First-principles data

FeB-type LaSi [Pnma], (110) surface by r2SCAN -> surface formation energy 0.92 J/m^2
ScAlCO(01-12) slab [R-3m] by r2SCAN+rVV10 -> surface formation energy 1.80 J/m^2
Hf6Co16Ge7 [Fm-3m], (311) surface by r2SCAN+rVV10 -> surface formation energy 2.64 J/m^2
PbSn(BO3)2 [R-3], (0001) surface by r2SCAN -> surface formation energy 0.46 J/m^2
barium tetragermanate-type BaSi4O9(20-21) slab [P321] by r2SCAN -> surface formation energy 1.33 J/m^2
ordered Mg0.5Zn0.5TiO3(0001) slab [R3] by r2SCAN -> surface formation energy 1.00 J/m^2
MnAl5(11-23) slab [R-3c] by r2SCAN -> surface formation energy 1.09 J/m^2
Sc3AgN(100) slab [I4/mcm] by r2SCAN -> surface formation energy 1.68 J/m^2
Hg3InI4(011) slab [Cmcm] by r2SCAN+rVV10 -> surface formation energy 0.25 J/m^2
PdAl8Si7O28(1-11) slab [P1] by r2SCAN -> surface formation energy 1.00 J/m^2
Mg2HgSe3(001) slab [I-4m2] by r2SCAN+rVV10 (remark: may be polar) -> surface formation energy 1.46 J/m^2
CuBe2GaTe4(111) slab [I-42m] by r2SCAN (remark: may be polar) -> surface formation energy 0.54 J/m^2